Calculated properties

| Compound | Case | Method | Remark | Transition level above valence band of amorphous InGaZnO4 (0/-1) [eV] | Transition level above valence band of amorphous InGaZnO4 (-1/-2) [eV] |
|---|---|---|---|---|---|
| interstitial-type O defect near the boundary of non-crystalline SiO2 on non-crystalline InGaZnO4 | depth of 1.8 Å in amorphous SiO2 from interface 1, 2 Si neighbor(s) in charge state +2, 2 Si neighbor(s) in charge state -2 | TASK | one site in one model; a metastable level in HSE06; the same calculation in HSE06 missed its lab check | 1.17 | 1.24 |